crystal; symmetry; theory; volume per atom [Å³/atom]
BaCa2Al; P4mm; r2SCAN; 39.1
C7H9NO; P21/c; r2SCAN+rVV10; 8.9
Cs4La3CeS8; R-3m; r2SCAN+rVV10; 32.1
La3Ga2Sn3; Cmcm; r2SCAN; 27.5